* VMoN (Imma), on the lattice of TiMoN: DFT (PBEsol) λ_ep 0.452, electronic mean free path at room temperature 3.569 nm